Calculated properties

When the (100) facet of orthorhombic PtNiAl2 (Pmn21) (slab thickness = 8.3 Å) is calculated with GGA-PBE, the mean nearest-neighbour distance is 2.495 angstrom, the film thickness (nucleus to nucleus) is 6.200 angstrom and the shortest interatomic contact is 2.458 angstrom.

When the (100) facet of tetragonal titanium aluminide (P4/nmm) (slab thickness = 7.0 Å) is calculated with r²SCAN, the mean nearest-neighbour distance is 2.720 angstrom, the film thickness (nucleus to nucleus) is 5.572 angstrom and the shortest interatomic contact is 2.621 angstrom.

We ran GGA-PBE on the (11-20) facet of trigonal Cd2Hg2S3Se (P3m1) (slab thickness = 10.7 Å) and found that its mean nearest-neighbour distance is 2.500 angstrom, its film thickness (nucleus to nucleus) is 9.104 angstrom and its shortest interatomic contact is 2.359 angstrom.

When the (100) facet of orthorhombic MgZnO2 (Pmn21) (slab thickness = 8.3 Å) is calculated with GGA-PBE, the mean nearest-neighbour distance is 1.942 angstrom, the film thickness (nucleus to nucleus) is 6.619 angstrom and the shortest interatomic contact is 1.888 angstrom.

When a sheet of Sn3GeSe4 is calculated with GGA-PBEsol, the mean nearest-neighbour distance is 2.642 angstrom, the geometric thickness (center to center of the outermost atoms) is 2.717 angstrom, the lattice parameter a is 8.365 angstrom, the b-axis lattice constant is 8.482 angstrom, the average distance d_avg from Ge to the 5 nearest atoms is 2.892 angstrom and the average distance d_avg from Sn to the 5 nearest atoms is 2.925 angstrom.

We ran GGA-PBE on the (10-10) facet of trigonal CsTlI2 (P-3m1) (slab thickness = 9.0 Å) and found that its mean nearest-neighbour distance is 3.498 angstrom, its film thickness (nucleus to nucleus) is 6.840 angstrom and its shortest interatomic contact is 3.389 angstrom.

When the (110) surface of B2 MgLi (Pm-3m) (4.8 Å film) is calculated with GGA-PBEsol, the mean nearest-neighbour distance is 3.034 angstrom, the film thickness (nucleus to nucleus) is 3.420 angstrom and the shortest interatomic contact is 3.005 angstrom.

When the (11-20) facet of ilmenite-type magnesium metastannate (R-3) (slab thickness = 5.2 Å) is calculated with DFT-LDA, the mean nearest-neighbour distance is 1.987 angstrom, the film thickness (nucleus to nucleus) is 4.334 angstrom and the shortest interatomic contact is 1.964 angstrom.

When the (11-20) facet of hexagonal NaAuSe (P63/mmc) (slab thickness = 4.4 Å) is calculated with GGA-PBEsol, the mean nearest-neighbour distance is 2.565 angstrom, the film thickness (nucleus to nucleus) is 2.972 angstrom and the shortest interatomic contact is 2.411 angstrom.

When the (100) facet of monoclinic Zn2Al5 (C2/m) (slab thickness = 14.1 Å) is calculated with GGA-PBE, the mean nearest-neighbour distance is 2.759 angstrom, the film thickness (nucleus to nucleus) is 13.39 angstrom and the shortest interatomic contact is 2.713 angstrom.

We ran GGA-PBE on the (100) facet of monoclinic YSc4N5 (C2/m) (slab thickness = 18.8 Å) and found that its mean nearest-neighbour distance is 2.174 angstrom, its film thickness (nucleus to nucleus) is 17.30 angstrom and its shortest interatomic contact is 2.016 angstrom.

We ran GGA-PBEsol on the (11-20) facet of rhombohedral In2Au3Sb5 (R3m) (slab thickness = 6.7 Å) and found that its mean nearest-neighbour distance is 2.723 angstrom, its film thickness (nucleus to nucleus) is 5.316 angstrom and its shortest interatomic contact is 2.617 angstrom.

We ran GGA-PBE on the (010) facet of monoclinic Pb3Sn2S5 (C2/m) (slab thickness = 6.3 Å) and found that its mean nearest-neighbour distance is 2.691 angstrom, its film thickness (nucleus to nucleus) is 4.826 angstrom and its shortest interatomic contact is 2.593 angstrom.

When the (010) surface of HfZrO4 (Pmmn) (5.3 Å film) is calculated with DFT-LDA, the mean nearest-neighbour distance is 2.070 angstrom, the film thickness (nucleus to nucleus) is 3.628 angstrom and the shortest interatomic contact is 2.016 angstrom.

When a sheet of In2Sb2Se3Te3 (Cm) (2 layers) is calculated with PBE+D3(BJ), the mean nearest-neighbour distance is 2.826 angstrom, the geometric thickness (center to center of the outermost atoms) is 16.52 angstrom and the mean spacing of neighbouring layers is 9.492 angstrom.

We ran GGA-PBEsol on the (111) facet of L12 NiAu3 (slab thickness = 9.1 Å) and found that its mean nearest-neighbour distance is 2.721 angstrom, its film thickness (nucleus to nucleus) is 6.921 angstrom and its shortest interatomic contact is 2.676 angstrom.

When the (001) facet of monoclinic PdNiSi2 (P21) (slab thickness = 9.3 Å) is calculated with GGA-PBEsol, the mean nearest-neighbour distance is 2.381 angstrom, the film thickness (nucleus to nucleus) is 7.315 angstrom and the shortest interatomic contact is 2.326 angstrom.

We ran GGA-PBEsol on a (100) film of calcium monosilicide (thickness ~11 Å, Y replacing the outermost Ca atoms) and found that its mean nearest-neighbour distance is 2.711 angstrom, its geometric thickness (center to center of the outermost atoms) is 8.794 angstrom and its nearest-neighbor distance between a substituted site and the rest of the film is 2.910 angstrom.

We ran PBE+D3(BJ) on a sheet of monoclinic WMo2S6 (Cm) (2 layers thick) and found that its mean nearest-neighbour distance is 2.403 angstrom, its geometric thickness (center to center of the outermost atoms) is 9.175 angstrom and its mean spacing of neighbouring layers is 6.037 angstrom.

When the (110) surface of PtGe2 (Pnnm) (12.7 Å film) is calculated with GGA-PBEsol, the mean nearest-neighbour distance is 2.503 angstrom, the film thickness (nucleus to nucleus) is 11.13 angstrom and the shortest interatomic contact is 2.460 angstrom.

When the (11-20) facet of rhombohedral MgZnSe2 (R3m) (slab thickness = 8.2 Å) is calculated with GGA-PBEsol, the mean nearest-neighbour distance is 2.432 angstrom, the film thickness (nucleus to nucleus) is 6.712 angstrom and the shortest interatomic contact is 2.371 angstrom.

When a (10-10) film of zinc telluride (thickness ~7 Å, Se replacing the outermost Te atoms) is calculated with GGA-PBEsol, the mean nearest-neighbour distance is 2.439 angstrom, the geometric thickness (center to center of the outermost atoms) is 4.773 angstrom and the nearest-neighbor distance between a substituted site and the rest of the film is 2.340 angstrom.

We ran GGA-PBEsol on the (110) facet of tetragonal Mn2PdNi (P4/mmm) (slab thickness = 6.1 Å) and found that its mean nearest-neighbour distance is 2.491 angstrom, its film thickness (nucleus to nucleus) is 4.135 angstrom and its shortest interatomic contact is 2.377 angstrom.

We ran DFT-LDA on the (100) facet of monoclinic TiTaAl4 (P2/m) (slab thickness = 6.0 Å) and found that its mean nearest-neighbour distance is 2.695 angstrom, its film thickness (nucleus to nucleus) is 4.302 angstrom and its shortest interatomic contact is 2.642 angstrom.